Simulation summary

## V4CP3 [P63/mmc, no. 194]
PBEsol with the coupling to phonons results
Sommerfeld coefficient γ: 9.78 mJ/(mol K²)

## potassium iridium selenide KIrSe2 [R-3m, no. 166], (0001) face
r²SCAN+rVV10 results
remark: may be polar
surface energy: 1.12 J/m²

## yttrium indium rhodium oxide Y3InRh4O12 [Pm, no. 6]
r2SCAN results
density: 7.23 g/cm³
energy above competing phases: 16 meV/atom
cohesive energy: 5.67 eV/atom

## lithium bismuth sulfide LiBiS2 [I41/amd, no. 141]
r2SCAN results
density: 5.38 g/cm³
energy above competing phases: 12 meV/atom
cohesive energy: 3.28 eV/atom

## bismuth magnesium aluminum sulfide BiMgAlS4 [P4/nnc, no. 126]
r²SCAN, of the electrons alone, at long wavelengths results
birefringence: 0.380
refractive index: 2.647

## Y3LaBaSi3O13 [P21, no. 4]
r2SCAN results
density: 5.00 g/cm³
energy above competing phases: 18 meV/atom
cohesive energy: 6.83 eV/atom

## calcium lead telluride CaPb4Te5 [C2/m, no. 12], wavelength: 850, thickness: 600, diameter: 5, bias: 1.2, gap: HSE06, bands: hse06
a photodiode's simulation (drift-diffusion, with HSE06's gap and carriers and r²SCAN+rVV10's spectrum) results
photodiode bandwidth: 32.97 GHz
quantum efficiency at 850 nm: 100 %
bandwidth-efficiency product: 32.97 GHz
saturation current density: 18150.6 A/cm²

## scandium tungsten oxide Sc2WO6 [P42/mnm, no. 136]
HSE06 results
calculated band gap: 3.95 eV

## gallium tin bromide GaSn2Br5 [I4/mcm, no. 140], (110) face
r²SCAN+rVV10 results
surface energy: 0.23 J/m²

## sodium silver titanium selenide NaAg3Ti2Se6 [P1, no. 1]
r²SCAN+rVV10 results
volume: 21.6 Å³ per atom

## LiNbO3-type ScFeO3
r²SCAN+U, at 0 K, by one route results
spontaneous polarisation: 101.4 μC/cm²

## Tl3InTe4 [I-42m], temperature: 600, bands: hse06, doping: 20
Boltzmann transport at a constant relaxation time (r²SCAN's bands fitted to HSE06's, with spin-orbit coupling) results
Seebeck coefficient with 10²⁰ holes per cm³ at 600 K from the bands alone: 112 μV/K
conductivity mass with 10²⁰ holes per cm³ at 600 K: 0.48 mₑ
complexity factor with 10²⁰ holes per cm³ at 600 K: 0.9
peak power factor with holes at 600 K for 10 fs: 7.6 μW/(cm K²)
peak power factor with holes at 600 K for 10 fs along the best axis: 9.1 μW/(cm K²)
ratio of the best axis's peak power factor with holes at 600 K to the worst axis's at that doping: 2.0

## Y2Cu3Zn8Al6 intermetallic [R-3m, no. 166]
r2SCAN results
shear modulus: 73 GPa
Young's modulus: 176 GPa

## Zn4Ga5Al3O16 [R-3m]
HSE06 results
calculated least direct gap: 4.98 eV

## L12 titanium trialuminide [Pm-3m, no. 221]
r2SCAN results
density: 3.45 g/cm³
cohesive energy: 4.27 eV/atom
states at Fermi level: 0.553 per eV per atom
experiment: TiAl3 (I4/mmm): density 3.4 g/cm³

## DyCu4Ag intermetallic [F-43m, no. 216]
PBEsol results
remark: 4f moments left out
net magnetic moment: 0.00 μB per atom
experiment: saturation moment per atom 1.47 μB (AuBe5 type, polycrystal, 4.2 K, extrapolated to infinite field, Faraday magnetization)

## CuSi2BAs4 [I-4, no. 82], (121) face
r2SCAN results
surface energy: 0.84 J/m²

## neodymium yttrium indium oxide Nd2YIn3O9 [P63cm, no. 185]
r²SCAN+rVV10 results
shear modulus: 61 GPa
Young's modulus: 161 GPa

## lithium vanadium oxide LiV2O5 [Pnma, no. 62]
r²SCAN+U results
density: 3.39 g/cm³
energy above competing phases: 20 meV/atom

## Hf2Zr2CuAu [P4/mmm]
r2SCAN results
volume: 19.9 Å³ per atom

## stannite HgCu2GeS4
Boltzmann equation in r²SCAN results
share of the lattice thermal conductivity that is tunnelling between modes at 300 K by the Boltzmann equation in r2SCAN: 6.71 %
ratio of the best direction's lattice thermal conductivity to the worst's at 300 K by the Boltzmann equation in r2SCAN: 1.86
lattice thermal conductivity in its worst direction at 300 K by the Boltzmann equation in r2SCAN: 1.14 W/(m K)
mean width of the phonons, as a share of their frequency, at 300 K by the Boltzmann equation in r2SCAN: 3.52 %
mean lattice thermal conductivity at 300 K by the Boltzmann equation in r2SCAN: 1.79 W/(m K)

## BiSb4S8 [F-43m, no. 216]
r²SCAN+rVV10 results
formation energy: -0.18 eV per atom

## NbTaScCaO3N3 [R3, no. 146]
HSE06 results
calculated least direct gap: 3.35 eV
calculated band gap with spin-orbit coupling: 3.19 eV
density: 6.20 g/cm³
energy above competing phases: 127 meV/atom

## rubidium thallium lead oxide Rb2Tl2PbO6 [C2/m, no. 12]
full matrix elements in PBEsol, on HSE06's bands results
electron mobility from full matrix elements: 110 cm²/(V s)